Simulation summary

* Zr$_{4}$Co$_{3}$Rh$_{3}$Ni$_{6}$ [Fmmm, no. 69]: GGA-PBEsol mean distance from Co to its 12 nearest neighbours 2.642 Å
* Co3NiCu4 [Fmm2]: r2SCAN meta-GGA mean distance from Co to its 12 nearest neighbours 2.511 Å
* Pt2CoNiGa2 [P-1]: r2SCAN meta-GGA mean distance from Co to its 12 nearest neighbours 2.659 Å
* Fe2CoPt5Ni4 [P1]: r2SCAN meta-GGA mean distance from Co to its 12 nearest neighbours 2.622 Å
* Mn$_{3}$Fe$_{2}$Co$_{3}$ [Pmm2, no. 25]: GGA-PBEsol (remark: doubtful) mean distance from Co to its 12 nearest neighbours 2.421 Å
* Mn$_{2}$CoPd$_{3}$Ni$_{9}$ [Cm, no. 8]: GGA-PBEsol mean distance from Co to its 12 nearest neighbours 2.507 Å, mean distance from Mn to its 12 nearest neighbours 2.513 Å
* Co$_{3}$Ni$_{3}$Cu$_{10}$ [Cmmm, no. 65]: r2SCAN meta-GGA mean distance from Co to its 12 nearest neighbours 2.518 Å
* Co$_{2}$Ru$_{4}$Ni$_{6}$Cu$_{3}$ [C2/m, no. 12]: GGA-PBEsol mean distance from Co to its 12 nearest neighbours 2.530 Å, mean distance from Ru to its 12 nearest neighbours 2.539 Å
* orthorhombic Pt8CoAuZn6 [Cmmm, no. 65]: r2SCAN meta-GGA mean distance from Co to its 12 nearest neighbours 2.753 Å
* Co$_{4}$NiCu$_{2}$ [C2/m, no. 12]: GGA-PBEsol mean distance from Co to its 12 nearest neighbours 2.461 Å, mean distance from Ni to its 12 nearest neighbours 2.474 Å
* RuCo$_{2}$Cu$_{4}$Au$_{2}$ [Immm, no. 71]: r2SCAN meta-GGA mean distance from Co to its 12 nearest neighbours 2.670 Å
* TiCo$_{3}$Ni$_{5}$ [Imm2, no. 44]: GGA-PBEsol mean distance from Co to its 12 nearest neighbours 2.476 Å
* Co$_{3}$Rh$_{2}$PtNi$_{2}$ [Cm, no. 8]: r2SCAN meta-GGA mean distance from Co to its 12 nearest neighbours 2.577 Å, mean distance from Rh to its 12 nearest neighbours 2.601 Å
* Pt$_{2}$Co$_{3}$Cu$_{3}$ [C222, no. 21]: GGA-PBEsol mean distance from Co to its 12 nearest neighbours 2.574 Å